Simulation summary

rhombohedral GeSe (R3m) / r2SCAN+rVV10 / formation energy -0.19 eV per atom; vs measured: GeSe (Pnma): formation enthalpy = -50.3 kJ/mol (298.15 K)